DFT results

| formula | symmetry | system | functional | result |
|---|---|---|---|---|
| Sn₂GeC | P-4m2 | - | DFT (PBE) | theoretical density 5.944 g/cm3; mean nearest-neighbour distance 2.381 angstrom; a 3.956 angstrom; unit cell dimension c 5.748 angstrom; average distance from the Sn site to its 2 nearest neighbors 2.309 angstrom |
| Ge₄S₄Te₃Se | - | nanosheet | DFT-LDA | mean nearest-neighbour distance 2.505 angstrom; separation of the outermost nuclei along the surface normal 3.228 angstrom; a 7.006 angstrom; average distance from the Ge site to its 6 nearest neighbors 2.568 angstrom |